Calculated properties

PBE+D3(BJ) gives the Ga$_2$CS (11$\bar{2}$0) surface in R3m, rhombohedral (3.5 Å film) (remark: doubtful: it includes the strain energy of another functional's geometry) a surface energy per unit area of 0.94 J/m2.
LDA gives the (11$\bar{2}$0) face of MgCdTe$_2$ (magnesium cadmium telluride) in P3m1, trigonal (4.6 Å film) (remark: doubtful: it includes the strain energy of another functional's geometry) a surface energy per unit area of 0.39 J/m2.
PBEsol predicts that the (1 0 0) face of Ni$_2$GaAs (nickel gallium arsenide) in Pmn2$_1$, orthorhombic (3.4 Å film) has a surface energy per unit area of 1.32 J/m2.
PBE predicts that the FeSi-type RuSi (0 0 1) surface (4.7 Å film) has a surface energy per unit area of 1.99 J/m2.
MACE-MPA-0 (machine-learned potential) predicts that the (0 1 0) face of Mn-Fe-Co compound Mn$_2$Fe$_2$Co in Cm, monoclinic (3.6 Å film) has a surface energy per unit area of 2.47 J/m2.
PBEsol gives the Pd (1 1 1) surface (11.2 Å film) a surface energy per unit area of 1.76 J/m2. Measurements on Pd (fcc, Fm-3m) find a mean surface energy of 2.1 J/m².
LDA predicts that the (11$\bar{2}$0) face of In$_2$Al$_3$As$_5$ (indium aluminum arsenide) in R3m, rhombohedral (8.3 Å film) (remark: doubtful: it includes the strain energy of another functional's geometry) has a surface energy per unit area of 0.75 J/m2.
PBEsol predicts that the (1 1 0) face of ZrTiSi$_4$ (zirconium titanium silicide) in F222, orthorhombic (4.3 Å film) has a surface energy per unit area of 2.01 J/m2.